First-principles data

tetragonal SrAgTeF [P4/nmm]
functional: r2SCAN+rVV10
shear modulus G: 25 GPa
E: 64 GPa

monoclinic CaScGaSiO6 [P21/c]
functional: r²SCAN
shear modulus G: 63 GPa
E: 160 GPa

orthorhombic BeSiAs2 [Pna21]
functional: r2SCAN+rVV10
shear modulus G: 63 GPa
E: 152 GPa

cubic Zr7MoN8 [Fm-3m]
functional: r²SCAN
shear modulus G: 161 GPa
E: 402 GPa